Formula; Space group; Theory; Remark; Result
AgBO2; I-42d; r2SCAN + spin-orbit coupling; -; Seebeck coefficient at zero doping and T = 900 K -773 uV/K
Zn2Sr2Sb2O; P63/mmc; r2SCAN + spin-orbit coupling; The undoped crystal's own electrons and holes change the coefficient by 10 μV/K or more up to 10¹⁸ per cm³ at 900 K, and the second set's often at heavier doping and lower temperature too. Those values hang on the gap, and on giving electrons and holes the same relaxation time. r2SCAN usually makes a gap too narrow. HSE06 gives these bands a gap of 0.94 eV; "intrinsic S_aa(600 K) 16 uV/K; intrinsic S_aa(900 K) -48 uV/K"